Sc2O3 (C2/m) was studied in DFT-PBEsol, where its shortest interatomic distance d_min equals 1.990 Å.
Within DFT-PBEsol, monoclinic Ti4CN3 (C2/m, monoclinic) is found to have a shortest interatomic distance d_min of 2.099 Å.